DFT results

Compound & Symmetry & Case & Theory & Result \\
\hline
nickel aluminum oxide (Ni2AlO4) & No. 141 & Sn_Al defect, 1/4 substitution & DFT (r2SCAN) & lattice parameter a 5.795 Å; length of lattice vector c 8.205 Å; mean distance between the dopant and its 4 nearest neighbours 1.962 Å; relative change in volume per atom 4.024 % \\
ilmenite-type ZnSiO3 & No. 148 & B_Si defect, 1/8 substitution & DFT (r2SCAN) & lattice parameter a 4.744 Å; length of lattice vector c 13.80 Å; mean distance between the dopant and its 6 nearest neighbours 2.046 Å; relative change in volume per atom 0.005 % \\
intermetallic Mg3ZnIn & No. 12 & - & DFT (PBEsol) & lattice parameter a 9.998 Å; b lattice parameter 4.412 Å; length of lattice vector c 9.322 Å; crystal density 4.094 g cm⁻³; average nearest-neighbor distance ⟨d_NN⟩ 2.815 Å; conventional-cell β 93.00 ° \\
L10 TiAl & - & Mn_Al defect, 1/16 substitution & DFT (r2SCAN) & lattice parameter a 2.814 Å; length of lattice vector c 4.008 Å; mean distance between the dopant and its 12 nearest neighbours 2.740 Å; relative change in volume per atom -1.171 % \\
palmierite-type Ba3Nb2O8 & - & Bi_Nb defect, 1/4 substitution & hybrid DFT (HSE06) & lattice parameter a 6.138 Å; length of lattice vector c 21.26 Å; mean distance between the dopant and its 4 nearest neighbours 1.971 Å; relative change in volume per atom 1.660 % \\
BeZn3S2Se2 & No. 35 & - & DFT (r2SCAN) & lattice parameter a 7.615 Å; b lattice parameter 7.660 Å; length of lattice vector c 5.397 Å \\
RhZnSb & F-43m & - & DFT (r2SCAN) & lattice parameter a 6.077 Å \\
vanadium gallium carbide (V10Ga6C) & No. 162 & - & DFT (r2SCAN) & lattice parameter a 7.300 Å; length of lattice vector c 4.859 Å \\
ordered In0.2Ga0.2Al0.6P & No. 1 & Ge_Al defect (site 2 of 3), 1/12 substitution & DFT (r2SCAN) & lattice parameter a 3.942 Å; b lattice parameter 5.542 Å; length of lattice vector c 10.39 Å; mean distance between the dopant and its 4 nearest neighbours 2.400 Å; relative change in volume per atom 0.064 % \\
zirconium tin platinum selenide (ZrSnPt3Se10) & No. 156 & - & r2SCAN+D3(BJ) & lattice parameter a 3.755 Å; length of lattice vector c 28.02 Å \\
intermetallic Pt5Pd7 & No. 8 & - & DFT (r2SCAN) & lattice parameter a 11.74 Å; b lattice parameter 3.924 Å; length of lattice vector c 8.750 Å \\
ordered Sc4.5In1.5N & No. 164 & Bi_In defect (site 2 of 2), 1/6 substitution & DFT (r2SCAN) & lattice parameter a 6.355 Å; length of lattice vector c 7.798 Å; mean distance between the dopant and its 12 nearest neighbours 3.196 Å; relative change in volume per atom 0.339 % \\
α′-Ag3In & - & As_Ag defect, 1/24 substitution & DFT (r2SCAN) & lattice parameter a 4.197 Å; mean distance between the dopant and its 12 nearest neighbours 2.991 Å; relative change in volume per atom 0.866 % \\
titanium vanadium oxide (Ti3VO8) & No. 71 & - & DFT (PBEsol) & lattice parameter a 5.824 Å; b lattice parameter 6.456 Å; length of lattice vector c 6.485 Å \\
Cu2ZnSiSe4 & No. 31 & In_Zn defect, 1/4 substitution & DFT (r2SCAN) & lattice parameter a 7.916 Å; b lattice parameter 6.761 Å; length of lattice vector c 6.481 Å; mean distance between the dopant and its 4 nearest neighbours 2.753 Å; relative change in volume per atom 2.603 % \\
Mo2V2S7Se & P1 & Bi substituting for Mo (next to 5 S and 1 Se), 1 in 4 & r2SCAN+D3(BJ) & lattice parameter a 3.282 Å; b lattice parameter 5.673 Å; length of lattice vector c 12.54 Å; mean distance between the dopant and its 6 nearest neighbours 2.646 Å; relative change in volume per atom 5.795 % \\